Calculated properties

Crystal & Symmetry & Theory & Polycrystalline shear wave velocity [km s⁻¹] & Debye temperature (elastic) [K] \\
\hline
CaMg3S4 & No. 221 & PBEsol & 4.304 & 533.5 \\